formula  symmetry  functional  result
Nb5Al3  I4/mcm  r2SCAN  ρλ along the worst axis 31.1 ×10⁻¹⁶ Ω m²
FePt4  C2  r2SCAN  ρλ along the worst axis 16.9 ×10⁻¹⁶ Ω m²; degree of transport spin polarisation 54 %
Ba2Pd4SnAs3  P-4m2  r2SCAN  ρλ along the worst axis 36.6 ×10⁻¹⁶ Ω m²
Zr2Cu3Ga4  Cmce  r2SCAN  ρλ along the worst axis 29.6 ×10⁻¹⁶ Ω m²
In4GaBi  Immm  r2SCAN  ρλ along the worst axis 18.3 ×10⁻¹⁶ Ω m²
Y3FeAl3Sn2  P-62m  r2SCAN  ρλ along the worst axis 508 ×10⁻¹⁶ Ω m²
MgPd7Sb2As2  I4/mmm  r2SCAN  ρλ along the worst axis 25.5 ×10⁻¹⁶ Ω m²
La6PtZn5  Cmmm  r2SCAN  ρλ along the worst axis 21.4 ×10⁻¹⁶ Ω m²
Y2ZrIn  P4/mmm  r2SCAN  ρλ along the worst axis 38.5 ×10⁻¹⁶ Ω m²
MgIn14Sn  Amm2  r2SCAN  ρλ along the worst axis 12.5 ×10⁻¹⁶ Ω m²
Am8Sb3O8  C2/m  r2SCAN  ρλ along the worst axis 107 ×10⁻¹⁶ Ω m²; degree of transport spin polarisation -69 %
YSc2RhPd2Sn3  Amm2  r2SCAN  ρλ along the worst axis 88.2 ×10⁻¹⁶ Ω m²
ScIrPdGa  I-4m2  r2SCAN  ρλ along the worst axis 53.4 ×10⁻¹⁶ Ω m²
La4Rh2Ga  Cc  r2SCAN  ρλ along the worst axis 42.8 ×10⁻¹⁶ Ω m²
Ca2Au4ZnGe3  P-4m2  r2SCAN  ρλ along the worst axis 17.9 ×10⁻¹⁶ Ω m²
Zr2Pd2Ag2InAl  P-4m2  r2SCAN  ρλ along the worst axis 21.0 ×10⁻¹⁶ Ω m²